First-principles data

P63/mmc Re(0001) on P63/mmc Nb4AlC3(0001) by r2SCAN+rVV10 => ideal work of separation 5.18 J m⁻², d_min (film–substrate) 2.65 angstrom, contact potential difference V_CPD 0.60 eV
ScSe(100) (Fm-3m)/Hf5Te4(110) (I4/m) junction by r2SCAN+rVV10 => ideal work of separation 0.84 J m⁻², d_min (film–substrate) 2.76 angstrom, contact potential difference V_CPD -0.09 eV
amorphous SiSnO4/Ge gate stack by dielectric-dependent PBE0 (remark: a learned potential made the glass; this method failed its lab check) => calculated energy gap of the insulator 5.559 eV
R-3m CuCrO2(01-12) on Pm-3m KMgH3(110) by r2SCAN+rVV10 with HSE06 band edges => VBM of CuCrO2 relative to KMgH3 0.85 eV, CBM of CuCrO2 relative to KMgH3 0.49 eV
AgTaxNb1−xO3 (x = 0.75)/KTaxNb1−xO3 (x = 0.25), pseudomorphic on SrTiO3(001) by a dielectric-dependent hybrid + SOC (remark: this method failed a lab check: barrier for electrons) => CBM of KTa0.25Nb0.75O3 relative to AgTa0.75Nb0.25O3 -0.484 eV
β-Al0.75In0.5Ga0.75O3/β-In0.25Ga1.75O3 on β-Ga2O3(001) by a dielectric-dependent hybrid + SOC => CBM of β-In0.25Ga1.75O3 relative to β-Al0.75In0.5Ga0.75O3 -0.229 eV, calculated energy gap of β-Al0.75In0.5Ga0.75O3 4.990 eV, calculated energy gap of β-In0.25Ga1.75O3 4.863 eV
SiO2(100) (I-42d)/Ti(0001) (P63/mmc) junction by r2SCAN+rVV10 (remark: this method missed its lab check) => film-normal component of the film material's bulk static dielectric tensor 3.75, optical permittivity ε_opt of the film material (bulk crystal, along the film normal) 2.20
Sc-for-Al or Sc-for-Ga substitution at the heterointerface of Al0.25Ga0.75N on (0001)-oriented GaN, 0.95 × 10¹⁴ atoms per square centimeter by DFT (r2SCAN) => interfacial segregation energy relative to bulk GaN -0.05 eV, interfacial segregation energy relative to bulk Al0.25Ga0.75N 0.03 eV, band offset shift (Al0.25Ga0.75N − GaN) 0.00 eV
NiAs(10-10) (P63/mmc)/InP(110) (F-43m) junction by r2SCAN+rVV10 => d_min (film–substrate) 2.32 angstrom, interface dipole (ID) 0.48 eV
Au on InGaP2(001) by r2SCAN with HSE06 band edges (remark: this method failed a lab check: a barrier's change between two contacts on one III–V crystal; this method failed a lab check: a barrier's change between two nitrides or other such compounds on Si or Ge) => Ec − EF at the interface 0.98 eV, EF − Ev at the interface 0.75 eV
GaN/In0.125Al0.4375Ga0.4375N on GaN(0001) by HSE06 + SOC (remark: this method failed a lab check: barrier for holes) => VBM of GaN relative to In0.125Al0.4375Ga0.4375N 0.212 eV
CuAl2(101) (I4/mcm)/CuSe2(010) (Pnnm) junction by r2SCAN+rVV10 => ideal work of separation 1.60 J m⁻², d_min (film–substrate) 2.34 angstrom, contact potential difference V_CPD -0.48 eV
amorphous Y2Zr2O7/single-layer WSe2 gate stack by r2SCAN with hybrid band edges (remark: a learned potential made the glass; this method failed its lab check) => electron injection barrier 1.935 eV, hole injection barrier 2.029 eV
R-3c Ga2O3(0001) on P4/mmm TiAl(101) by r2SCAN+rVV10 (remark: an idealized interface; this method failed its lab check) => ion-relaxed inverse interfacial capacitance Ci⁻¹ -0.8 m²/F, relaxed-ion EOT penalty -0.3 angstrom
TeO2(110) (P41212)/GaP(111)B (F-43m) heterointerface by r2SCAN+rVV10 with HSE06 band edges => VBM of TeO2 relative to GaP -2.20 eV, CBM of TeO2 relative to GaP -0.28 eV
MgO(100) (Fm-3m)/SrCaSi(100) (Pnma) junction by r2SCAN+rVV10 => ideal work of separation 0.43 J m⁻², d_min (film–substrate) 2.56 angstrom, interface dipole (ID) -0.50 eV
Ga3Ni electrode on amorphous SiO2 by DFT (r2SCAN) (remark: a learned potential made the glass) => effective work function 4.237 eV, Φm of the separated electrode 4.302 eV, unrelaxed work of separation 0.098 J m⁻²
Sn(100) on AlN(11−20) (wurtzite structure) by r2SCAN+rVV10 with HSE06 band edges => Ec − EF at the interface 2.70 eV
Fm-3m LaMg3(100) on P6/mmm YSi2(10-11) by r2SCAN+rVV10 => ideal work of separation 1.97 J m⁻², d_min (film–substrate) 2.70 angstrom, contact potential difference V_CPD -0.91 eV
Nb5B6(010) (Cmmm)/Cu2O(111) (Pn-3m) junction by r2SCAN+rVV10 => d_min (film–substrate) 2.04 angstrom, interface dipole (ID) -0.42 eV
Ag(111)–Si3N4(10−10) (α-silicon nitride structure) interface by r2SCAN+rVV10 => equilibrium interfacial distance d0 1.98 angstrom
largely disordered HfNi on amorphous HfO2 with 4.5 O/nm² between them by DFT (r2SCAN) (remark: a learned potential made the glass) => Φm of the separated electrode 4.163 eV
crystalline ScY electrode on amorphous Al2O3 by DFT (r2SCAN) (remark: a learned potential made the glass; this method failed its lab check) => effective work function 3.459 eV
TiAl on β-Ga2O3(100) by r2SCAN with HSE06 band edges (remark: this method failed its lab check) => Ec − EF at the interface 0.03 eV, EF − Ev at the interface 4.16 eV
Sb-for-Ge or Sb-for-Si substitution at the heterointerface of SiO2 on (001)-oriented Si0.75Ge0.25, 1.66 × 10¹⁴ atoms per square centimeter by DFT (r2SCAN) (remark: the reference site may not be converged; an idealized interface; this method failed its lab check) => interfacial segregation energy relative to bulk Si0.75Ge0.25 0.13 eV
Cu(111)–CoSi2(111) (fluorite structure) interface by r2SCAN+rVV10 => ideal work of separation 3.27 J m⁻², work of adhesion (capped at twice the metal surface energy) 3.27 J m⁻², equilibrium contact angle 40 degrees, equilibrium interfacial distance d0 1.90 angstrom
LaMg3(111) (Fm-3m)/Tl2O(0001) (R-3m) junction by r2SCAN+rVV10 => d_min (film–substrate) 3.16 angstrom, interface dipole (ID) -1.46 eV
Ni3Ge(111) (Pm-3m)/Nb5N6(0001) (P63/mcm) junction by r2SCAN+rVV10 => ideal work of separation 2.73 J m⁻², d_min (film–substrate) 2.64 angstrom, contact potential difference V_CPD 1.35 eV
PtTe2(0001) (P-3m1)/AlInAs2(100) (P-4m2) [zincblende (110)] junction by r2SCAN+rVV10 (remark: this method failed a lab check: work of separation) => ideal work of separation 0.30 J m⁻²
amorphous Hf0.6Si0.4O2 on GaSb by r2SCAN with hybrid band edges (remark: a learned potential made the glass; this method failed its lab check) => electron injection barrier 2.947 eV, hole injection barrier 3.909 eV
MoO2(10-1) (P21/c)/RbAu(110) (Pm-3m) junction by r2SCAN+rVV10 (remark: this method failed a lab check: work of separation) => ideal work of separation 0.81 J m⁻²
PbSi3 on amorphous Al2O3 by r2SCAN with HSE06 band edges (remark: a learned potential made the glass; doubtful) => EF − Ev at the interface 4.087 eV